Relaxed structures from a DFT study of the gas-phase ligand exchange Al(C2H5)(CH3)2 + Zn(C2H5)2 → Al(C2H5)2(CH3) + Zn(C2H5)(CH3)

They can include metastable forms and fragments. Learned potentials proposed many of the starting structures.

The products' complex (1 Al, 8 C, 21 H and 1 Zn atoms, singlet), relaxed in ωB97X-D3(BJ):
31
pbc="F F F"
Al 0.911 -0.293 0.778
C -0.043 -1.185 -0.886
H 0.355 -2.079 -0.362
H -1.114 -1.444 -0.976
C 0.61 -1.107 -2.277
H 1.692 -0.922 -2.197
H 0.473 -2.034 -2.858
H 0.188 -0.288 -2.886
C 2.837 -0.349 0.419
H 3.133 0.312 -0.414
H 3.18 -1.366 0.161
H 3.42 -0.031 1.301
C 0.42 1.821 0.859
H 1.185 1.681 1.647
H -0.44 2.256 1.395
H 0.848 2.602 0.209
Zn -0.739 0.886 -0.65
C -2.152 1.544 -1.843
H -1.688 2.19 -2.61
H -2.825 2.21 -1.273
C -2.963 0.429 -2.519
H -2.321 -0.243 -3.112
H -3.734 0.824 -3.204
H -3.485 -0.202 -1.78
C 0.1 -1.039 2.406
H -1.002 -0.948 2.354
H 0.295 -2.128 2.426
C 0.609 -0.406 3.711
H 1.707 -0.486 3.799
H 0.181 -0.875 4.614
H 0.364 0.668 3.767

The reactants' complex (1 Al, 8 C, 21 H and 1 Zn atoms, singlet), relaxed in ωB97X-D3(BJ):
31
pbc="F F F"
Al 1.189 -0.067 0.493
C -0.09 -1.443 1.179
H -0.869 -1.812 0.482
H 0.555 -2.334 1.309
C -0.738 -1.068 2.52
H -1.444 -0.226 2.407
H -1.302 -1.898 2.978
H 0.017 -0.744 3.257
C 1.537 -0.304 -1.46
H 2.185 -1.198 -1.532
H 2.113 0.543 -1.869
H 0.717 -0.501 -2.177
C 2.697 0.458 1.622
H 3.5 -0.298 1.575
H 3.143 1.416 1.305
H 2.416 0.563 2.684
Zn -0.978 0.305 -0.673
C -2.309 -0.425 -1.905
H -2.24 0.146 -2.848
H -3.32 -0.223 -1.51
C -2.144 -1.924 -2.189
H -1.141 -2.161 -2.583
H -2.277 -2.53 -1.277
H -2.876 -2.292 -2.929
C -0.169 1.777 0.514
H 0.28 1.671 1.521
H -1.192 2.102 0.786
C 0.541 2.897 -0.261
H 1.587 2.632 -0.486
H 0.558 3.849 0.295
H 0.052 3.089 -1.23
